Simulation summary

compound & case & theory & remark & stable charge state at the VBM of amorphous ZrO$_2$ [e] & charge state of lowest formation energy at the conduction band minimum of amorphous ZrO$_2$ [e] \\
\hline
interstitial oxygen near the interface between amorphous ZrO$_2$ and the underlying amorphous Al$_2$O$_3$ & 0.9 Å deep in the a-Al$_2$O$_3$ layer measured from interface 1, with bonds to 2 Al and 1 Zr when charged +2, and to 3 Al when charged -2 & HISS & one site in one model; shallow levels aren't counted; the defect moves or rebonds away from this site; its depth differs with its charge & 2 & -2 \\